[r2SCAN on HSE06 geometries] GaN (gallium nitride), substitutional gold on the gallium site (Au_Ga), charge -1, spin 1/2, about C3v symmetry, nucleus: N with 3 Ga at 1.92 Å and 1 Au at 2.15 Å, 2.15 Å from the atom with the most spin: quadrupole coupling eQVzz/h of ¹⁴N = 1.99 MHz, net spin on the atom (in its Voronoi cell) = 0.309 electrons
[r2SCAN on HSE06 geometries] wurtzite AlN in P63mc, interstitial N next to interstitial N, charge -1, spin 1/2, about C1 symmetry, nucleus: N with 4 Al at 1.82 to 1.95 Å, 2.39 Å from the atom with the most spin: quadrupole coupling eQVzz/h of ¹⁴N = -1.12 MHz, net spin on the atom (in its Voronoi cell) = 0.056 electrons